DFT results

According to BEEF-vdW, Hg2Br3I (space group Cm) has a softest optical mode frequency at q = 0 (negative if unstable) of 12.19 1/cm.
According to DFT-PBEsol, BeZn4Se5 (space group I-4) has a softest optical mode frequency at q = 0 (negative if unstable) of 79.51 1/cm, a relative permittivity εr (electronic contribution, averaged over directions) of 7.104, a mean long-wavelength refractive index of 2.665 and a refractive index difference ne − no of 0.003.